Computed values

crystal, space group, system, theory, remark, result
monoclinic HfO2, P21/c, "interstitial Ni, charge +3, spin 1/2, about C1 symmetry, nucleus: O with 4 Hf at 2.15 to 2.34 Å and 1 Ni at 2.42 Å, 2.42 Å from the atom with the most spin", r2SCAN on HSE06 geometries, -, ¹⁷O nuclear quadrupole coupling e²Qq/h -3.50 MHz; ∫(ρ↑ − ρ↓) dV over the atom's Voronoi cell 0.115 electrons
alpha-quartz SiO2, P3221, "Al on Si's site next to As on Si's site, charge -1, spin 1/2, about C1 symmetry, nucleus: O with 1 Si at 1.61 Å and 1 As at 1.75 Å, 1.75 Å from the atom with the most spin", r2SCAN on HSE06 geometries, this charge is never the stable one, ¹⁷O nuclear quadrupole coupling e²Qq/h -7.37 MHz; ∫(ρ↑ − ρ↓) dV over the atom's Voronoi cell 0.041 electrons
ZnGaInO4, #10, "Ga-site Ag, Ga and Zn ordered in rows, charge -1, spin 1/2, about Cs symmetry, nucleus: O with 1 Ga at 1.82 Å, 2 Zn at 1.92 to 2.13 Å and 1 Ag at 2.22 Å, 2.22 Å from the atom with the most spin, mean of 2 alike", r2SCAN on HSE06 geometries, "the sign means little, as η is near 1", ¹⁷O nuclear quadrupole coupling e²Qq/h 2.90 MHz